Relaxed structures from a DFT study of Be on B's site next to interstitial H in BAs (F-43m)

They can include metastable forms and reference structures, such as a clean host or a free molecule. Learned potentials proposed many of the starting structures, and made any amorphous part.

A periodic cell (As128B127BeH, charge -2), relaxed in DD-r2SCAN (10.7% exact exchange):
257
Lattice="-9.5466 9.5466 9.5466 9.5466 -9.5466 9.5466 9.5466 9.5466 -9.5466" pbc="T T T"
As 8.345 8.357 -8.346
B 9.504 7.146 -7.148
B 7.141 9.5 -7.142
As 8.35 5.952 -5.952
As 13.118 5.968 -5.969
As 10.724 8.344 -5.977
As 8.345 10.721 -5.977
As 5.97 13.118 -5.97
As 5.949 8.351 -5.949
B 4.766 4.768 -4.767
B 9.538 4.759 -4.759
B 14.313 4.778 -4.777
B 7.152 7.153 -4.768
B 11.924 7.162 -4.777
B 4.758 9.537 -4.759
B 9.544 9.543 -4.777
B 7.164 11.923 -4.778
As 8.353 3.573 -3.571
As 13.125 3.579 -3.58
As 5.965 5.964 -3.575
As 10.737 5.964 -3.581
As 3.571 8.354 -3.571
As 8.351 8.351 -3.582
As 5.964 10.736 -3.581
As 3.581 13.126 -3.581
B 4.796 2.402 -2.368
B 9.545 2.381 -2.381
B 2.385 4.778 -2.386
B 7.171 4.782 -2.38
B 11.931 4.773 -2.387
B 4.772 7.161 -2.384
B 9.55 7.163 -2.387
B 2.382 9.545 -2.382
B 7.16 9.546 -2.388
B 4.774 11.931 -2.389
B 2.387 14.319 -2.387
As 8.352 1.192 -1.191
As 1.197 3.582 -1.197
As 5.984 3.597 -1.193
As 10.741 3.578 -1.193
As 3.584 5.969 -1.192
As 8.361 5.974 -1.193
As 1.193 8.353 -1.193
As 5.968 8.355 -1.194
As 3.576 10.74 -1.195
As 1.19 13.129 -1.19
As 1.213 17.791 -1.214
As 3.628 1.238 -1.148
B 4.795 0.019 0.018
B 9.546 0.001 -0.002
B 14.324 -0.004 0.002
B 7.164 2.391 0.005
B 11.936 2.382 -0.004
B 16.704 2.377 -0.003
B 2.455 2.456 0.047
B 0.005 4.774 -0.005
B 4.799 4.799 0.006
B 9.55 4.775 0.001
B 14.32 4.771 -0.006
B 2.388 7.16 0.001
B 7.17 7.17 0.002
B 0.004 9.545 -0.004
B 4.769 9.548 -0.004
B 2.384 11.934 -0.001
B 7.159 11.932 -0.004
B -0.007 14.317 0.007
B 4.773 14.317 -0.007
B 2.369 16.668 0.026
As 8.352 -1.188 1.189
As 13.128 -1.196 1.195
As 1.25 1.241 1.209
As 5.981 1.194 1.21
As 10.741 1.192 1.192
As 15.523 1.175 1.202
As -1.188 3.571 1.188
As 3.616 3.631 1.214
As 8.358 3.582 1.196
As 13.13 3.57 1.187
As 1.196 5.966 1.195
As 5.982 5.983 1.196
As 10.743 5.966 1.194
As -1.185 8.352 1.184
As 3.58 8.354 1.194
As 8.357 8.359 1.195
As 1.192 10.74 1.193
As 5.959 10.741 1.186
As -1.199 13.123 1.198
As 3.574 13.128 1.193
As 1.178 15.501 1.221
B 4.765 -2.382 2.381
B 9.545 -2.377 2.376
B 14.314 -2.394 2.394
B 2.384 -0.002 2.392
B 7.17 0.006 2.397
B 11.934 -0.001 2.386
B 0.002 2.377 2.389
B 4.784 2.397 2.395
B 9.55 2.385 2.387
B 14.324 2.376 2.382
B -2.382 4.766 2.381
B 2.397 4.79 2.401
B 7.167 4.779 2.392
B 11.94 4.761 2.375
B 0.004 7.159 2.385
B 4.777 7.166 2.391
B 9.552 7.164 2.39
B -2.371 9.541 2.371
B 2.386 9.547 2.386
B 7.149 9.553 2.376
B -0.002 11.93 2.389
B 4.766 11.935 2.381
B -2.395 14.314 2.395
B 2.374 14.309 2.397
As 8.35 -3.564 3.564
As 13.122 -3.583 3.581
As 5.963 -1.19 3.577
As 10.74 -1.192 3.579
As 3.582 1.193 3.58
As 8.36 1.194 3.587
As 13.127 1.189 3.583
As 1.195 3.58 3.579
As 5.974 3.584 3.589
As 10.743 3.577 3.578
As -1.189 5.962 3.577
As 3.582 5.978 3.592
As 8.359 5.97 3.586
As 13.126 5.951 3.566
As -3.556 8.353 3.556
As 1.194 8.354 3.582
As 5.969 8.357 3.583
As -1.193 10.737 3.579
As 3.578 10.74 3.58
As 8.336 10.741 3.565
As -3.585 13.121 3.585
As 1.19 13.119 3.591
As 5.958 13.13 3.573
B 9.54 -4.748 4.748
B -4.739 9.528 4.739
B 7.155 -2.381 4.769
B 11.93 -2.386 4.774
B 4.774 0.004 4.774
B 9.55 0.001 4.777
B 2.388 2.386 4.773
B 7.166 2.389 4.78
B 11.935 2.384 4.773
B -4.768 4.767 4.768
B 0.005 4.771 4.773
B 4.776 4.778 4.78
B 9.553 4.77 4.774
B -2.381 7.154 4.768
B 2.39 7.167 4.781
B 7.165 7.165 4.781
B 0 9.545 4.774
B 4.772 9.55 4.772
B -2.388 11.927 4.778
B 2.384 11.928 4.778
As 8.332 -5.915 5.93
As -5.905 8.321 5.905
As 5.955 -3.569 5.964
As 10.738 -3.577 5.963
As 3.573 -1.191 5.963
As 8.352 -1.192 5.966
As 1.192 1.189 5.963
As 5.967 1.193 5.968
As 10.741 1.194 5.97
As -1.188 3.57 5.963
As 3.58 3.579 5.968
As 8.354 3.582 5.973
As -3.566 5.951 5.967
As 1.194 5.967 5.968
As 5.969 5.968 5.975
As 10.739 5.966 5.965
As -1.194 8.351 5.966
As 3.583 8.356 5.973
As 8.361 8.356 5.975
As -3.583 10.736 5.966
As 1.193 10.737 5.971
As 5.967 10.74 5.964
As -5.972 13.118 5.971
B 9.499 -7.091 7.091
B 7.145 -4.757 7.149
B -4.757 7.144 7.14
Be -7.133 9.537 7.132
B 4.765 -2.379 7.157
B 9.545 -2.386 7.158
B 2.384 0 7.158
B 7.16 0.001 7.161
B 0.004 2.382 7.157
B 4.769 2.382 7.162
B 9.547 2.387 7.162
B -2.375 4.761 7.153
B 2.387 4.773 7.161
B 7.149 4.763 7.172
B 9.521 7.122 7.177
B 0 7.16 7.159
B 4.777 7.162 7.169
B -2.388 9.545 7.159
B 2.388 9.547 7.162
B 7.154 9.545 7.163
B 4.773 11.933 7.158
As 8.352 -3.58 8.35
As 5.967 -5.967 8.352
As 3.578 -3.579 8.352
As 1.194 -1.192 8.353
As 5.965 -1.193 8.352
As -1.192 1.192 8.352
As 3.575 1.19 8.353
As 8.353 1.193 8.354
As -3.578 3.577 8.35
As 1.192 3.578 8.352
As 5.956 3.572 8.357
As -5.966 5.966 8.354
As -1.195 5.966 8.35
As 3.58 5.964 8.356
As 8.326 5.955 8.369
As 5.976 8.344 8.369
As -3.587 8.356 8.35
As 1.194 8.354 8.352
H -8.418 10.618 8.418
As 3.584 10.736 8.354
B -9.113 9.938 9.112
B 2.387 -2.386 9.546
B 7.161 -2.388 9.542
B 0.001 0.001 9.547
B 4.772 -0.001 9.546
B 2.38 2.381 9.548
B 7.157 2.383 9.548
B -0.001 4.775 9.543
B -2.39 7.164 9.541
B 2.386 7.163 9.543
B 4.759 4.759 9.555
B 7.147 7.146 9.589
As 5.97 -3.585 10.735
As 3.581 -1.195 10.741
As 1.191 1.192 10.741
As 5.967 1.191 10.74
As -1.197 3.582 10.735
As 3.571 3.573 10.74
As -3.586 5.97 10.734
As 1.193 5.974 10.732
As 5.952 5.952 10.743
As -5.975 8.356 10.732
B 4.779 -2.392 11.928
B 2.387 -0.002 11.934
B -0.006 2.391 11.928
B 4.768 2.381 11.935
B -2.392 4.779 11.926
B 2.38 4.782 11.922
As 1.196 -1.191 13.133
As 3.58 1.19 13.129
As 1.192 3.597 13.109
B 2.406 -2.403 14.303
B -0.018 0.019 14.298
B -2.396 2.397 14.309
B 2.367 2.402 14.297
As 1.148 1.238 15.465
As -1.209 1.241 17.843

A periodic cell (As128B127BeH), relaxed in r2SCAN:
257
Lattice="-9.569 9.569 9.569 9.569 -9.569 9.569 9.569 9.569 -9.569" pbc="T T T"
As 8.372 8.376 -8.372
B 9.568 7.18 -7.176
B 7.175 9.571 -7.176
As 8.373 5.987 -5.978
B 4.781 4.786 -4.783
B 9.576 4.812 -4.758
B 7.173 7.18 -4.784
B 4.784 9.571 -4.785
B 4.783 14.352 -4.785
As 3.585 3.587 -3.586
As 8.374 3.59 -3.586
As 13.173 3.59 -3.572
As 5.981 5.98 -3.588
As 10.764 6.001 -3.57
As 8.373 8.375 -3.587
As 5.987 10.766 -3.594
As 3.591 13.155 -3.589
B 4.774 2.391 -2.382
B 9.569 2.393 -2.39
B 14.363 2.395 -2.382
B 7.177 4.784 -2.391
B 11.963 4.788 -2.388
B 4.785 7.176 -2.393
B 9.57 7.189 -2.38
B 2.395 9.565 -2.396
B 7.178 9.569 -2.393
B 4.796 11.958 -2.402
B 2.394 14.353 -2.393
As 3.582 1.196 -1.19
As 8.372 1.197 -1.195
As 13.159 1.198 -1.194
As 1.195 3.588 -1.195
As 5.979 3.588 -1.194
As 10.766 3.59 -1.195
As 3.589 5.978 -1.198
As 8.374 5.981 -1.195
As 5.984 8.37 -1.198
As 3.608 10.761 -1.213
As 1.21 13.143 -1.2
B -0.001 0.001 0
B 4.783 0.001 0.002
B 9.567 0.001 0.001
B 14.352 0.002 0.002
B 2.388 2.392 0.003
B 7.176 2.393 0.001
B 11.96 2.393 0.001
B 0 4.784 0.001
B 4.785 4.783 0.001
B 9.569 4.784 0.001
B 2.394 7.173 -0.003
B 7.178 7.175 0.001
B 4.791 9.564 -0.003
B 2.421 11.943 -0.021
B 0.036 14.366 -0.012
B 4.784 14.351 0.003
As 1.243 10.707 1.128
As 3.591 -1.195 1.199
As 8.372 -1.195 1.197
As 13.145 -1.185 1.196
As 1.194 1.197 1.197
As 5.98 1.197 1.197
As 10.761 1.199 1.196
As 15.549 1.198 1.197
As -1.196 3.589 1.197
As 3.587 3.588 1.196
As 8.373 3.588 1.196
As 13.156 3.589 1.197
As 1.197 5.98 1.195
As 5.986 5.975 1.196
As 10.764 5.98 1.197
As -1.195 8.371 1.195
As 3.604 8.357 1.195
As 8.372 8.373 1.197
As 5.981 10.764 1.196
As 3.588 13.154 1.2
As 1.21 15.554 1.21
H -1.234 12.11 2.244
B 4.796 -2.382 2.395
B 9.567 -2.392 2.393
B 14.332 -2.373 2.395
B 2.391 0.001 2.392
B 7.179 0.004 2.393
B 11.954 0.006 2.393
B -0.002 2.392 2.391
B 4.783 2.392 2.392
B 9.567 2.394 2.393
B 14.352 2.393 2.393
B -2.393 4.784 2.392
B 2.392 4.784 2.392
B 7.179 4.782 2.392
B 11.957 4.782 2.393
B 0 7.175 2.392
B 4.794 7.167 2.39
B 9.568 7.177 2.393
B 2.412 9.55 2.376
B 7.176 9.569 2.393
B 4.786 11.961 2.393
B 2.421 14.375 2.411
Be 0.126 11.903 2.451
As 3.608 -3.571 3.593
As 8.372 -3.589 3.589
As 13.152 -3.587 3.589
As 1.197 -1.194 3.591
As 5.987 -1.19 3.588
As 10.763 -1.195 3.588
As 15.546 -1.192 3.588
As -1.195 1.197 3.587
As 3.586 1.197 3.587
As 8.374 1.198 3.588
As 13.155 1.198 3.588
As -3.589 3.588 3.588
As 1.192 3.589 3.585
As 5.98 3.588 3.587
As 10.763 3.588 3.588
As -1.197 5.98 3.588
As 3.59 5.979 3.587
As 8.372 5.981 3.588
As 13.151 5.975 3.589
As 1.201 8.37 3.584
As 5.98 8.373 3.587
As 10.764 8.372 3.589
As 3.584 10.769 3.585
As 8.372 10.764 3.59
As 1.243 13.226 3.647
As -1.245 10.69 3.664
B 4.791 -4.781 4.79
B 2.395 -2.387 4.788
B 7.178 -2.391 4.785
B 11.958 -2.393 4.784
B -0.001 0.001 4.785
B 4.784 0.001 4.783
B 9.568 0 4.784
B -2.39 2.392 4.781
B 2.385 2.392 4.779
B 7.175 2.392 4.783
B 11.96 2.393 4.784
B -0.002 4.784 4.784
B 4.783 4.783 4.783
B 9.568 4.785 4.784
B -2.395 7.172 4.787
B 2.393 7.175 4.783
B 7.176 7.178 4.783
B 11.959 7.175 4.786
B 0.01 9.537 4.817
B -4.789 9.567 4.787
B 4.782 9.572 4.782
B -2.41 11.952 4.808
B 2.412 11.978 4.804
As 8.372 -5.981 5.981
As 5.984 -3.586 5.984
As 10.763 -3.595 5.974
As 3.589 -1.192 5.983
As 8.373 -1.197 5.979
As 13.158 -1.198 5.977
As 1.194 1.197 5.98
As 5.977 1.197 5.977
As 10.766 1.194 5.979
As -1.197 3.588 5.98
As 3.576 3.589 5.97
As 8.372 3.588 5.978
As -3.59 5.977 5.983
As 1.193 5.98 5.98
As 5.978 5.984 5.977
As 10.765 5.978 5.981
As -5.984 8.371 5.983
As -1.197 8.355 5.998
As 3.586 8.375 5.979
As 8.371 8.373 5.981
As -3.605 10.765 5.998
As 1.201 10.77 5.984
As 5.98 10.767 5.981
B 9.568 -7.177 7.177
B 7.178 -4.785 7.179
B 11.96 -4.786 7.176
B 4.785 -2.391 7.178
B 9.57 -2.404 7.165
B 2.389 0.001 7.178
B 7.173 0 7.174
B -0.002 2.392 7.177
B 4.763 2.39 7.158
B 9.568 2.392 7.174
B -2.393 4.782 7.179
B 2.387 4.784 7.174
B 7.172 4.784 7.17
B -4.786 7.175 7.178
B -0.002 7.166 7.188
B 4.782 7.179 7.175
B 9.571 7.179 7.175
B -7.179 9.568 7.179
B -2.395 9.567 7.182
B 2.393 9.571 7.179
B 7.176 9.571 7.175
As 5.945 3.593 8.339
As 8.372 -8.372 8.373
As 5.986 -5.98 8.379
As 3.589 -3.586 8.376
As 8.374 -3.589 8.373
As 1.194 -1.189 8.38
As 5.981 -1.196 8.374
As 10.764 -1.214 8.353
As -1.197 1.196 8.374
As 3.583 1.196 8.372
As 8.373 1.194 8.367
As -3.588 3.587 8.373
As 1.193 3.588 8.373
As -5.98 5.979 8.375
As -1.197 5.974 8.38
As 3.579 5.985 8.369
As 8.368 5.985 8.369
As -8.373 8.373 8.375
As -3.59 8.371 8.377
As 1.193 8.374 8.374
As 5.978 8.377 8.37
B 9.576 -0.026 9.542
B 7.127 2.395 9.519
B 7.179 -7.176 9.572
B 4.785 -4.785 9.571
B 2.391 -2.391 9.571
B 7.177 -2.393 9.57
B -0.001 0.004 9.573
B 4.781 -0.001 9.568
B -2.393 2.391 9.57
B 2.389 2.392 9.569
B -0.002 4.78 9.574
B 4.771 4.79 9.564
B -7.175 7.178 9.57
B -2.393 7.175 9.572
B 2.387 7.18 9.57
B 7.172 7.184 9.57
As 8.24 3.697 10.657
As 5.979 -3.59 10.766
As 3.585 -1.198 10.767
As 1.194 1.197 10.768
As 5.973 1.196 10.767
As -1.197 3.586 10.768
As 3.583 3.59 10.764
As -3.588 5.981 10.767
As 1.193 5.981 10.766
As 5.945 6.015 10.761
B 4.774 -2.402 11.963
B 2.39 0 11.962
B 7.159 -0.023 11.971
B -0.001 2.391 11.963
B 4.778 2.394 11.96
B -2.393 4.784 11.963
B 2.389 4.785 11.961
B 7.127 4.835 11.959
As 5.964 -1.213 13.158
As 3.585 1.195 13.159
As -3.588 3.589 13.159
As 1.194 3.586 13.157
As 5.973 3.587 13.158
B 0 0 14.354
B -2.392 2.392 14.354
B 2.39 2.392 14.354
B -0.001 4.781 14.35
As 1.195 1.195 15.551

A periodic cell (As128B127BeH, charge -2), relaxed in r2SCAN:
257
Lattice="-9.569 9.569 9.569 9.569 -9.569 9.569 9.569 9.569 -9.569" pbc="T T T"
As 8.366 8.378 -8.367
B 9.526 7.164 -7.165
B 7.158 9.523 -7.159
As 8.37 5.967 -5.966
As 13.148 5.982 -5.983
As 5.963 8.371 -5.963
As 10.749 8.364 -5.99
As 8.364 10.747 -5.99
As 5.983 13.149 -5.984
B 4.777 4.779 -4.778
B 9.56 4.771 -4.771
B 14.346 4.789 -4.788
B 7.169 7.17 -4.779
B 11.951 7.179 -4.788
B 4.769 9.56 -4.77
B 9.566 9.565 -4.788
B 7.18 11.95 -4.789
B 4.789 14.347 -4.789
As 8.372 3.581 -3.579
As 13.155 3.588 -3.588
As 5.978 5.978 -3.584
As 10.761 5.978 -3.589
As 3.579 8.373 -3.58
As 8.37 8.37 -3.59
As 5.977 10.761 -3.589
As 3.588 13.157 -3.589
B 4.806 2.408 -2.372
B 9.567 2.387 -2.386
B 14.353 2.392 -2.394
B 2.39 4.789 -2.391
B 7.187 4.794 -2.386
B 11.959 4.785 -2.393
B 4.783 7.178 -2.389
B 9.572 7.18 -2.392
B 2.387 9.567 -2.387
B 7.176 9.568 -2.393
B 4.784 11.959 -2.394
B 2.392 14.352 -2.393
As 3.635 1.241 -1.151
As 8.371 1.194 -1.194
As 1.199 3.59 -1.2
As 5.998 3.606 -1.195
As 10.765 3.586 -1.195
As 3.592 5.983 -1.194
As 8.38 5.988 -1.196
As 1.195 8.372 -1.196
As 5.981 8.374 -1.196
As 3.584 10.765 -1.197
As 1.192 13.16 -1.193
As 1.216 17.832 -1.217
B 4.805 0.019 0.018
B 9.568 0.001 -0.001
B 14.357 -0.004 0.002
B 7.181 2.396 0.005
B 11.963 2.388 -0.004
B 16.742 2.383 -0.003
B 2.46 2.461 0.047
B 0.004 4.785 -0.005
B 4.809 4.81 0.006
B 9.572 4.787 0.001
B 14.353 4.783 -0.005
B 2.393 7.177 0.001
B 7.186 7.187 0.002
B 0.003 9.568 -0.004
B 4.78 9.57 -0.004
B 2.389 11.962 -0.001
B 7.175 11.96 -0.004
B -0.008 14.35 0.007
B 4.783 14.35 -0.007
B 2.374 16.707 0.025
As 8.371 -1.191 1.192
As 13.158 -1.199 1.198
As 1.252 1.244 1.213
As 5.995 1.197 1.213
As 10.766 1.194 1.195
As 15.558 1.178 1.205
As -1.191 3.58 1.191
As 3.624 3.639 1.217
As 8.377 3.591 1.199
As 13.16 3.579 1.19
As 1.199 5.98 1.198
As 5.995 5.997 1.199
As 10.767 5.98 1.197
As -1.188 8.372 1.187
As 3.588 8.374 1.197
As 8.376 8.378 1.198
As 1.194 10.765 1.196
As 5.972 10.766 1.189
As -1.202 13.154 1.201
As 3.582 13.159 1.196
As 1.18 15.538 1.223
B 4.775 -2.387 2.387
B 9.566 -2.382 2.382
B 14.348 -2.399 2.4
B 2.389 -0.002 2.399
B 7.186 0.006 2.403
B 11.962 -0.001 2.392
B 0.002 2.383 2.396
B 4.795 2.402 2.401
B 9.572 2.391 2.393
B 14.357 2.381 2.388
B -2.388 4.777 2.387
B 2.402 4.801 2.407
B 7.183 4.79 2.397
B 11.967 4.772 2.381
B 0.003 7.176 2.391
B 4.788 7.183 2.397
B 9.574 7.181 2.395
B -2.377 9.563 2.376
B 2.391 9.57 2.392
B 7.165 9.575 2.382
B -0.002 11.958 2.395
B 4.777 11.963 2.386
B -2.401 14.348 2.4
B 2.379 14.343 2.403
As 8.369 -3.572 3.573
As 13.152 -3.591 3.59
As 5.977 -1.193 3.586
As 10.764 -1.195 3.587
As 3.59 1.196 3.588
As 8.379 1.197 3.596
As 13.158 1.192 3.591
As 1.197 3.588 3.588
As 5.987 3.592 3.597
As 10.767 3.585 3.586
As -1.193 5.976 3.585
As 3.59 5.992 3.6
As 8.378 5.984 3.594
As 13.156 5.965 3.574
As -3.565 8.373 3.565
As 1.196 8.373 3.59
As 5.982 8.376 3.591
As -1.197 10.762 3.588
As 3.586 10.765 3.588
As 8.356 10.766 3.573
As 1.192 13.149 3.599
As -3.594 13.152 3.593
As 5.971 13.161 3.581
B 9.562 -4.759 4.759
B 7.171 -2.386 4.78
B 11.958 -2.391 4.785
B 4.784 0.004 4.786
B 9.572 0.001 4.788
B 2.393 2.392 4.785
B 7.182 2.394 4.791
B 11.962 2.39 4.784
B 0.005 4.783 4.785
B 4.787 4.789 4.791
B 9.575 4.781 4.785
B -2.388 7.171 4.779
B 2.395 7.184 4.793
B 7.181 7.182 4.793
B -4.751 9.55 4.75
B -0.001 9.568 4.786
B 4.783 9.573 4.784
B -2.395 11.955 4.79
B 2.389 11.956 4.789
As 8.351 -5.93 5.945
As -5.921 8.341 5.92
As 5.968 -3.577 5.978
As 10.763 -3.586 5.977
As 3.581 -1.194 5.977
As 8.371 -1.195 5.98
As 1.194 1.192 5.977
As 5.98 1.196 5.983
As 10.765 1.196 5.984
As -1.191 3.579 5.977
As 3.587 3.588 5.982
As 8.373 3.59 5.987
As -3.575 5.965 5.981
As 1.196 5.981 5.982
As 5.982 5.982 5.989
As 10.764 5.979 5.979
As -1.198 8.371 5.98
As 3.591 8.375 5.987
As 8.38 8.376 5.989
As -3.592 10.762 5.98
As 1.195 10.762 5.985
As 5.98 10.765 5.978
As -5.986 13.149 5.985
B 9.521 -7.108 7.108
Be -7.15 9.56 7.15
B 7.162 -4.768 7.166
B 4.776 -2.385 7.174
B 9.567 -2.392 7.175
B 2.389 0 7.175
B 7.176 0.001 7.178
B 0.003 2.388 7.174
B 4.779 2.387 7.179
B 9.569 2.393 7.179
B -2.382 4.772 7.17
B 2.392 4.785 7.178
B 7.166 4.774 7.189
B 9.543 7.138 7.194
B -4.768 7.161 7.157
B 0 7.177 7.176
B 4.788 7.179 7.186
B -2.394 9.568 7.176
B 2.393 9.569 7.179
B 7.17 9.567 7.179
As 5.98 -5.981 8.371
As 3.586 -3.588 8.372
As 8.371 -3.589 8.37
As 1.196 -1.195 8.372
As 5.978 -1.196 8.372
As -1.196 1.194 8.371
As 3.583 1.193 8.373
As 8.372 1.196 8.374
As -3.587 3.585 8.37
As 1.194 3.586 8.372
As 5.969 3.58 8.376
As -5.98 5.979 8.373
As -1.198 5.98 8.37
As 3.588 5.978 8.376
As 8.345 5.969 8.388
As -3.596 8.375 8.37
As 1.196 8.374 8.372
As 5.99 8.364 8.389
H -8.443 10.638 8.442
As 3.591 10.761 8.374
B -9.14 9.956 9.14
B 2.392 -2.392 9.569
B 7.178 -2.393 9.565
B 0 0.001 9.569
B 4.783 -0.001 9.569
B 2.385 2.387 9.571
B 7.173 2.389 9.571
B -0.002 4.787 9.565
B 4.77 4.771 9.578
B -2.396 7.181 9.563
B 2.391 7.18 9.566
B 7.164 7.164 9.612
As 5.983 -3.593 10.761
As 3.588 -1.198 10.766
As 1.193 1.194 10.766
As 5.98 1.193 10.765
As -1.2 3.591 10.761
As 3.579 3.581 10.765
As -3.595 5.984 10.759
As 1.195 5.988 10.757
As 5.966 5.967 10.767
As -5.99 8.376 10.757
B 2.385 4.794 11.95
B 4.789 -2.398 11.956
B 2.392 -0.001 11.962
B -0.006 2.396 11.957
B 4.779 2.386 11.963
B -2.398 4.79 11.955
As 1.195 3.606 13.14
As 1.198 -1.194 13.164
As 3.588 1.193 13.16
B 2.412 -2.408 14.337
B -0.018 0.019 14.332
B -2.402 2.402 14.343
B 2.372 2.408 14.331
As 1.15 1.241 15.502
As -1.214 1.244 17.886
